HSE06 run on monoclinic zirconium(IV) oxide, pair made of Sc substituting for Zr and interstitial H (Sc_Zr–H_i), charge +1, spin 1/2, about C1 symmetry, nucleus: Zr with 7 O at 2.02 to 2.29 Å, 2.18 Å from the atom with the most spin (remark: a lower, rearranged state exists; the isotropic part is numerically unsure by about 3 MHz; the isotropic part lacks core polarization) finished: ⁹¹Zr isotropic hyperfine coupling constant = 11.5 MHz